Simulation summary

Cs<sub>2</sub>PoO<sub>3</sub> in P-3 | HSE06 hybrid DFT | calculated smallest direct gap 4.65 eV
AuBe5-type ZrNi5 in F-43m | r2SCAN meta-GGA | theoretical density 8.70 g cm⁻³ | atomisation energy per atom 5.13 eV/atom | Fermi-level density of states 0.68 per eV per atom
FeCr<sub>5</sub>S<sub>8</sub> in P2/m | r2SCAN meta-GGA | formation enthalpy -0.96 eV/atom
Ta3W5B7 in Amm2 | r2SCAN meta-GGA | formation enthalpy -0.54 eV/atom
Na-ordered P2-Co₂NaO₄ | r2SCAN+U | formation enthalpy -1.33 eV/atom
Rb2CuTaS4 in Fddd | r2SCAN meta-GGA | bulk modulus B 20 GPa
Zr<sub>3</sub>AlN in Cmcm | r2SCAN meta-GGA | net spin moment 0.00 μ_B/atom
Dy2CdS4 in Fd-3m | r2SCAN+rVV10 (remark: 4f levels left out) | calculated smallest direct gap 1.47 eV [measured: band gap 2.5 eV (spinel)]
TiSiO<sub>4</sub> in F-43m | HSE06 hybrid DFT | calculated smallest direct gap 6.19 eV | theoretical density 1.91 g cm⁻³ | energy relative to competing phases 36 meV atom⁻¹
LiVCoGe in F-43m | DFT (PBE) | formation enthalpy -0.22 eV/atom
RbB<sub>5</sub>C in I4/mmm | r2SCAN meta-GGA | theoretical density 3.46 g cm⁻³ | energy relative to competing phases -10 meV atom⁻¹ | atomisation energy per atom 5.72 eV/atom
La4Rh7B4 in Cm | DFT (PBE) | theoretical density 8.27 g cm⁻³ | energy relative to competing phases 141 meV atom⁻¹ | atomisation energy per atom 6.02 eV/atom | Fermi-level density of states 0.46 per eV per atom
CsFeZnP<sub>2</sub> in I-4m2 | r2SCAN meta-GGA | max. atomic moment 3.18 μ_B | spontaneous magnetization 0.00 T | energy advantage of parallel spin alignment over the best alternative arrangement -471 meV per magnetic atom
Zr<sub>3</sub>Os<sub>3</sub>SiB<sub>2</sub> in P-62m | r2SCAN meta-GGA | theoretical density 11.53 g cm⁻³ | energy relative to competing phases 89 meV atom⁻¹ | atomisation energy per atom 7.21 eV/atom | Fermi-level density of states 0.31 per eV per atom
ZnMn<sub>2</sub>Se<sub>4</sub> in Fd-3m | r2SCAN meta-GGA | max. atomic moment 3.97 μ_B | spontaneous magnetization 0.62 T | absolute spin polarisation at the Fermi level 100 % | energy advantage of parallel spin alignment over the best alternative arrangement 59 meV per magnetic atom
AgInSi2As4 in I-4 | r2SCAN+rVV10 | net spin moment 0.00 μ_B/atom